DFT results

CsCl-type TiCu, initialized in the P4/mmm phase by BLYP (remark: doubtful: it includes the strain energy of another functional's geometry) → E − E(P-6m2) -124.7 meV atom⁻¹
BeSiN2 (P3m1) by PBEsol (remark: doubtful: it includes the strain energy of another functional's geometry) → E − E(P-6m2) -946.8 meV atom⁻¹
ordered In₀.₅Al₀.₅N (I-42d) by PET-OMAD-S+D3(BJ) (machine-learned potential) → E − E(P-6m2) -319.4 meV atom⁻¹
ordered Cd₀.₅Zn₀.₅S (R3m) by PBE (remark: doubtful: it includes the strain energy of another functional's geometry) → E − E(P-6m2) -164.6 meV atom⁻¹
TiCo (Pm-3m) by LDA (remark: doubtful: it includes the strain energy of another functional's geometry) → E − E(P-6m2) -363.3 meV atom⁻¹
ordered Zr₀.₅Ti₀.₅N (P4/mmm) by LDA (remark: doubtful: it includes the strain energy of another functional's geometry) → E − E(P-6m2) -46.75 meV atom⁻¹
CdHgTe2 (R3m) by PBE+D3(BJ) → E − E(P-6m2) -143.2 meV atom⁻¹
gallium monotelluride (P6₃/mmc) by r2SCAN (remark: doubtful: it includes the strain energy of another functional's geometry) → E − E(P-6m2) 254.0 meV atom⁻¹